Simulation summary

orthorhombic MoRu3 in Pmm2 | r²SCAN | electrical resistivity at 300 K 16.8 μΩ cm
orthorhombic ordered PbS0.75Te0.25 in Amm2 | PBEsol | atomic volume 27.7 Å³/atom
BaCaMo2O8 in I-4 | PET-OMat-S (machine-learned potential) | atomic volume 15.5 Å³/atom
rhombohedral ordered In0.2Al0.8P0.2As0.8 in R3m, biaxial ε_∥ = +1%, (0001) plane | HSE06 | calculated E_g (direct) 1.855 eV
D022 NbAl3 in I4/mmm, -1% uniaxial strain along [100] | PBEsol | min. optical phonon freq. at Γ (imag. as negative) 174.4 1/cm
tetragonal B3N2P in I-4m2 | PBEsol | min. optical phonon freq. at Γ (imag. as negative) 348.6 1/cm | orientationally averaged electronic relative permittivity ε_r,∞ 8.071 | isotropic average of the lattice thermal conductivity tensor at room temperature 196.3 W m-1 K-1 | in-plane (⊥ c) lattice thermal conductivity at room temperature 223.3 W m-1 K-1 | mean phonon thermal conductivity κ_ph at room temperature, excluding phonon-isotope scattering 215.9 W m-1 K-1 | directionally averaged long-wavelength refractive index 2.841
NbTa2C2 in R-3m | PET-OMAD-S (machine-learned potential) | bulk elastic modulus 242 GPa
L12 Ni3Fe in Pm-3m, -3% axial strain in the [110] direction | PBEsol (remark: without LO-TO splitting) | top zone-centre optical mode 314 1/cm